Computed values

Compound	Functional	Remark	Result
SiLaON glass (19.3 at.% Si, 18.6 at.% La, 53.4 at.% O and 8.7 at.% N)	a learned potential	-	density 4.652 g/cm3; atom density 68.367 atoms/nm³; mean cationic coordination number 5.591
titanium gallium germanium silicon oxide glass (Ga/(Ti+Ga+Ge+Si) = 0.29, Ge/(Ti+Ga+Ge+Si) = 0.21, Si/(Ti+Ga+Ge+Si) = 0.2)	r2SCAN+rVV10	a learned potential made the glass	density 3.736 g/cm3; Young's modulus 78.275 GPa; mean cationic coordination number ⟨CN⟩ 4.514; mean nearest-neighbour bond distance 1.817 Å; formation energy E_f -2.506 eV per atom
amorphous Hf74Ti15Sc11 oxide	r2SCAN+rVV10	a learned potential made the glass	density 8.23 g/cm3
non-crystalline Fe-P-Co (12 at.% P and 5 at.% Co, balance Fe)	DFT (r2SCAN)	a learned potential made the glass	density 7.36 g/cm3